r2SCAN+D3(BJ) gives C₆H₂B₂Cl₂Se₄ (space group #2) (remark: doubtful) a hole effective mass (harmonic mean over directions) of 3.007 mₑ.

LDA predicts that C₆H₂Cl₄ (space group #14) has a hole effective mass (harmonic mean over directions) of 2.528 mₑ.